Calculated properties

With LAK ΔSCF on r2SCAN geometries, we obtain for an O atom (neighbours Ga at 1.92 Å (which has 3 O), Zn at 1.93 Å (4 O), In at 2.17 Å (6 O), In at 2.50 Å (4 O); 2.44 Å from the defect) at an O vacancy holding one H (charge -1; as H on metal; the missing O was bonded to 2 In and 2 Ga; nearest metals In at 1.6 Å, In at 2.1 Å, Ga at 2.2 Å, Ga at 2.3 Å and Zn at 3.4 Å) in amorphous In-Ga-Zn oxide (In:Ga:Zn = 2:3:1) (remark: not checked against measurements; a learned potential made the glass; metals trap two of the electrons, and in HSE06 such forms are almost never as stable as charge +1; without the cell's charged background, about 0.2 eV higher per unit of positive charge) a core-level O 1s binding-energy shift (relative to its element's mean in the defect-free film) of -0.13 eV.

Calculations on the product complex of the gas-phase silylation MoH2Cp2 + Si2Cl6 → MoH(SiCl3)Cp2 + SiHCl3 (multiplicity = 1) with ωB97M-V//ωB97X-D3(BJ) (remark: not checked against measurements) yield an enthalpy at 298 K relative to the separated reactants of -121.6 kJ/mol.